## C$_{14}$H$_{14}$ClN$_3$O (P$\bar{1}$)
r2SCAN+rVV10 results
electron density-of-states effective mass: 8.7 m_0
N$_C$ (300 K): 6.5e+20 cm⁻³
E$_{CB2}$ − E$_{CB1}$: 0.16 eV
valence-band hole effective mass: 3.4 m_0
hole DOS effective mass: 3.9 m_0
effective density of states for holes at room temperature: 1.9e+20 cm⁻³

## Sb(SO$_4$)F$_3$ (P2$_1$2$_1$2$_1$)
r2SCAN+rVV10 results
electron density-of-states effective mass: 0.71 m_0
N$_C$ (300 K): 1.5e+19 cm⁻³
E$_{CB2}$ − E$_{CB1}$: 1.03 eV
valence-band hole effective mass: 12 m_0
hole DOS effective mass: 8.4 m_0
effective density of states for holes at room temperature: 6.1e+20 cm⁻³